First-principles data

Task: estimate the r2SCAN result for RuO₃ (P6₃22).
Answer: Ru 4d PDOS at E_F (states/eV/Ru atom) 0.59 and O 2p PDOS at E_F (states/eV/O atom) 0.23